Calculated properties

formula, case, functional, remark, result
the reaction Zn(C2H5)(hfac)* → Zn(C2H5)* + hfac* on Ru(0001), hfac: hexafluoroacetylacetonate, harmonic transition-state theory on r2SCAN+rVV10//rev-vdW-DF2, the same calculation in rev-vdW-DF2 missed its lab check on barriers; the saddle has no imaginary mode on a rigid slab, "log10(k1/s⁻¹), forward step, T = 200 °C 10.2; log10(k1/s⁻¹), forward step, T = 300 °C 10.7; log10(k1/s⁻¹), forward step, T = 400 °C 11.1; log10 of the reverse reaction rate per site in s⁻¹ at unit coverages and 300 °C 10.7; log10 of the reaction probability per incident gas molecule at 300 °C 0.0"
reaction MoO(acac)2(OH)* + H* → MoO(acac)2* + H2O* on Mo(321), acac: acetylacetonate, harmonic transition-state theory on RPBE//rev-vdW-DF2, "a lower path, on which other bonds change too, may exist; only an estimate, as no saddle converged", log10 of the forward reaction rate per site in s⁻¹ at unit coverages and 200 °C -12.5; log10 of the forward reaction rate per site in s⁻¹ at unit coverages and 300 °C -7.8; log10 of the forward reaction rate per site in s⁻¹ at unit coverages and 400 °C -4.5; log10 of the reverse reaction rate per site in s⁻¹ at unit coverages and 300 °C 2.2
Ir(211)-mediated conversion of the BOC(CH3)(CHC(CH3)(O)) adsorbate to acetylacetonate and B adspecies, acac: acetylacetonate, harmonic transition-state theory on r2SCAN+rVV10//rev-vdW-DF2, the same calculation in rev-vdW-DF2 missed its lab check on barriers, "log10(k1/s⁻¹), forward step, T = 200 °C 1.3; log10(k1/s⁻¹), forward step, T = 300 °C 3.4; log10(k1/s⁻¹), forward step, T = 400 °C 4.9; log10 of the reverse reaction rate per site in s⁻¹ at unit coverages and 300 °C 3.5"
Ni(CH3NC(CH3)NCH2)* → Ni* + CH3NC(CH3)NCH2* on Ni(111), -, harmonic transition-state theory on r2SCAN+rVV10//rev-vdW-DF2, the same calculation in rev-vdW-DF2 missed its lab check on barriers, "log10(k1/s⁻¹), forward step, T = 200 °C 8.7; log10(k1/s⁻¹), forward step, T = 300 °C 9.3; log10(k1/s⁻¹), forward step, T = 400 °C 9.8; log10 of the reverse reaction rate per site in s⁻¹ at unit coverages and 300 °C 11.0"
the reaction Ta(CH3O)* → Ta* + CH3O* on Si-terminated TaSi2(10-12), -, harmonic transition-state theory on r2SCAN+rVV10//rev-vdW-DF2, "the same calculation in rev-vdW-DF2 missed its lab check on barriers; the saddle has no imaginary mode on a rigid slab; the barrier may be too low, as DFT didn't follow the whole path", "log10(k1/s⁻¹), forward step, T = 200 °C -9.5; log10(k1/s⁻¹), forward step, T = 300 °C -5.8; log10(k1/s⁻¹), forward step, T = 400 °C -3.2; log10 of the reverse reaction rate per site in s⁻¹ at unit coverages and 300 °C 4.8"
the reaction CH3C* → CH3* + C* on Al/Co-terminated CoAl(110), -, harmonic transition-state theory on r2SCAN+rVV10//rev-vdW-DF2, the same calculation in rev-vdW-DF2 missed its lab check on barriers; the slab's lower magnetic state isn't used, "log10(k1/s⁻¹), forward step, T = 200 °C -4.0; log10(k1/s⁻¹), forward step, T = 300 °C -1.0; log10(k1/s⁻¹), forward step, T = 400 °C 1.1"
NH3* dissociation into NH2* + H* on the Rh(111) surface at an acac coverage of 1.9 nm⁻², "1.57 nm² cell, acac: acetylacetonate", harmonic transition-state theory on RPBE//rev-vdW-DF2, -, "log10(k1/s⁻¹), forward step, T = 200 °C -1.0; log10(k1/s⁻¹), forward step, T = 300 °C 1.6; log10(k1/s⁻¹), forward step, T = 400 °C 3.3; log10 of the reverse reaction rate per site in s⁻¹ at unit coverages and 300 °C 4.4"
elementary step AlClI* → AlI* + Cl* at the Al/Sc-terminated (111) surface of Al3Sc, -, harmonic transition-state theory on rev-vdW-DF2, this method missed its lab check on barriers, "log10(k1/s⁻¹), forward step, T = 200 °C 10.1; log10(k1/s⁻¹), forward step, T = 300 °C 10.5; log10(k1/s⁻¹), forward step, T = 400 °C 10.8; log10 of the reverse reaction rate per site in s⁻¹ at unit coverages and 300 °C 10.3"
Si2H6 dissociation (Si2H6* → 2 SiH3*) on the Si termination of PtSi(011) (b < a < c setting), -, harmonic transition-state theory on rev-vdW-DF2, this method missed its lab check on barriers, "log10(k1/s⁻¹), forward step, T = 200 °C 6.4; log10(k1/s⁻¹), forward step, T = 300 °C 7.4; log10(k1/s⁻¹), forward step, T = 400 °C 8.1; log10 of the reverse reaction rate per site in s⁻¹ at unit coverages and 300 °C -5.5; log10 of the reaction probability per incident gas molecule at 300 °C -4.7"
CH3C(CH)OH* → CH3C(CH)O* + H* on the Si-terminated CoSi2(111) surface, -, harmonic transition-state theory on optB88-vdW//rev-vdW-DF2, the same calculation in rev-vdW-DF2 missed its lab check on barriers, "log10(k1/s⁻¹), forward step, T = 200 °C 9.7; log10(k1/s⁻¹), forward step, T = 300 °C 10.3; log10(k1/s⁻¹), forward step, T = 400 °C 10.7; log10 of the reverse reaction rate per site in s⁻¹ at unit coverages and 300 °C 2.9"
reaction Cu(CF3C(O)CC(CF3)O)(vtms)* → Cu(vtms)* + CF3C(O)CC(CF3)O* on Cu(111), "vtms: vinyltrimethylsilane, SiC5H12", harmonic transition-state theory on rev-vdW-DF2, this method missed its lab check on barriers; no saddle was found on the path, "log10(k1/s⁻¹), forward step, T = 200 °C 11.3; log10(k1/s⁻¹), forward step, T = 300 °C 11.8; log10(k1/s⁻¹), forward step, T = 400 °C 12.2"
Al(N(CH3)2)2Br* → Al(N(CH3)2)Br* + N(CH3)2* on the Al-terminated γ-TiAl(110) surface, -, harmonic transition-state theory on rev-vdW-DF2, this method missed its lab check on barriers, "log10(k1/s⁻¹), forward step, T = 200 °C 5.0; log10(k1/s⁻¹), forward step, T = 300 °C 6.5; log10(k1/s⁻¹), forward step, T = 400 °C 7.5; log10 of the reverse reaction rate per site in s⁻¹ at unit coverages and 300 °C 6.3; log10 of the reaction probability per incident gas molecule at 300 °C 0.0"
elementary step CHOH* → HCO* + H* at the Co/Si-terminated (100) surface of CoSi, -, harmonic transition-state theory on optB88-vdW//rev-vdW-DF2, the same calculation in rev-vdW-DF2 missed its lab check on barriers, "log10(k1/s⁻¹), forward step, T = 200 °C 10.4; log10(k1/s⁻¹), forward step, T = 300 °C 10.9; log10(k1/s⁻¹), forward step, T = 400 °C 11.3; log10 of the reverse reaction rate per site in s⁻¹ at unit coverages and 300 °C 6.0"
the reaction cyclo[C(CCH3)CCHCHCH]* → cyclo[C(CCH2)CCHCHCH]* + H* on Ni/Si-terminated NiSi(111), -, harmonic transition-state theory on optB88-vdW//rev-vdW-DF2, the same calculation in rev-vdW-DF2 missed its lab check on barriers, "log10(k1/s⁻¹), forward step, T = 200 °C 2.7; log10(k1/s⁻¹), forward step, T = 300 °C 4.3; log10(k1/s⁻¹), forward step, T = 400 °C 5.5; log10 of the reverse reaction rate per site in s⁻¹ at unit coverages and 300 °C 3.5"
reaction O2* → 2 O* on Ru/Si-terminated CsCl-type RuSi(110) precovered with 13.4 O per nm², surface cell area 0.97 nm², harmonic transition-state theory on RPBE//rev-vdW-DF2, "the surface itself rearranges; the layer rearranges into a higher form than its reference, and a lower one may exist; an adsorbed state may be short-lived; it may split as it lands; the layer has a lower arrangement that the search missed; may include a further rebuilding of the surface; the path may rise further; only an estimate, as no saddle converged", "log10(k1/s⁻¹), forward step, T = 200 °C 12.4; log10(k1/s⁻¹), forward step, T = 300 °C 12.5; log10(k1/s⁻¹), forward step, T = 400 °C 12.6"
acac transfer from adsorbed Al(acac)(CH3) to the Al/Ir-terminated IrAl(110) surface to leave adsorbed Al(CH3), acac: acetylacetonate, harmonic transition-state theory on rev-vdW-DF2, this method missed its lab check on barriers; the saddle has no imaginary mode on a rigid slab; the surface itself rearranges; DFT didn't follow the whole path, "log10(k1/s⁻¹), forward step, T = 200 °C -0.7; log10(k1/s⁻¹), forward step, T = 300 °C 1.8; log10(k1/s⁻¹), forward step, T = 400 °C 3.5; log10 of the reverse reaction rate per site in s⁻¹ at unit coverages and 300 °C 7.2"
I transfer from adsorbed SiCl2I2 to the Si/Ti-terminated C54-TiSi2(131) surface (unit cell with a < b < c) to give SiCl2I* and I*, -, harmonic transition-state theory on optB88-vdW//rev-vdW-DF2, the same calculation in rev-vdW-DF2 missed its lab check on barriers; an adsorbate has partly split; it probably has a faster way to split, "log10(k1/s⁻¹), forward step, T = 200 °C 12.2; log10(k1/s⁻¹), forward step, T = 300 °C 12.2; log10(k1/s⁻¹), forward step, T = 400 °C 12.2"
"MoSi2(112) surface reaction SiF4* → SiF3* + F* (tetragonal structure, Si-terminated slab, 7.3 at./nm² of preadsorbed Si)", surface cell area 1.24 nm², harmonic transition-state theory on r2SCAN+rVV10//rev-vdW-DF2, the same calculation in rev-vdW-DF2 missed its lab check on clean surfaces' barriers; the search may have missed a lower arrangement of the layer, "log10(k1/s⁻¹), forward step, T = 200 °C 4.8; log10(k1/s⁻¹), forward step, T = 300 °C 6.0; log10(k1/s⁻¹), forward step, T = 400 °C 6.8; log10 of the reaction probability per incident gas molecule at 300 °C -6.4"
transfer of the cyclo[CCHCHCHCH] ligand from adsorbed Rh(cyclo[CCHCHCHCH])(CO)2 to the Al/Rh-terminated RhAl(110) surface to leave adsorbed Rh(CO)2, -, harmonic transition-state theory on optB88-vdW//rev-vdW-DF2, "the same calculation in rev-vdW-DF2 missed its lab check on barriers; the barrier may be too low, as DFT didn't follow the whole path", "log10(k1/s⁻¹), forward step, T = 200 °C 2.3; log10(k1/s⁻¹), forward step, T = 300 °C 4.4; log10(k1/s⁻¹), forward step, T = 400 °C 5.8; log10 of the reverse reaction rate per site in s⁻¹ at unit coverages and 300 °C 4.5"
reaction TiBr* + H* → Ti* + HBr* on Si-terminated TiSi(210) (axes b < c < a), -, harmonic transition-state theory on rev-vdW-DF2, "this method missed its lab check on barriers; no saddle, and the path may rise further", log10 of the forward reaction rate per site in s⁻¹ at unit coverages and 200 °C -11.6; log10 of the forward reaction rate per site in s⁻¹ at unit coverages and 300 °C -7.1; log10 of the forward reaction rate per site in s⁻¹ at unit coverages and 400 °C -3.9; log10 of the reverse reaction rate per site in s⁻¹ at unit coverages and 300 °C 12.4